compound & symmetry & functional & real permittivity ε′ at 633 nm & optical dielectric constant (imaginary part, 633 nm) \\
\hline
orthorhombic Zn₅AgCa₆ & Cmmm & r²SCAN & -3.1 & 5.3 \\
hexagonal SnPdPr & P-62m & r²SCAN & 3.1 & 19 \\
hexagonal Ga₃RhRu₂Zr₃ & P-62m & r²SCAN & 12 & 18 \\
tetragonal SnMgTh & I4/mmm & r²SCAN & 5.8 & 22 \\
Ta4SiB & P4/mcc & r²SCAN & 6.0 & 24 \\
rhombohedral Ir₂NiSc₄ & R-3m & r²SCAN & -3.7 & 16 \\
tetragonal AlCd₃Sc₄ & P4/mmm & r²SCAN & -2.6 & 17 \\
monoclinic Pt₇Sm₃Sb₄ & C2/m & r²SCAN & 5.6 & 19 \\